Simulation summary

[PBE] α-anhydrous cadmium sulfate, +2% biaxial strain in the (100) plane: maximum first-shell S–neighbour separation r_max = 1.515 Å, (100) out-of-plane strain = -1.476 %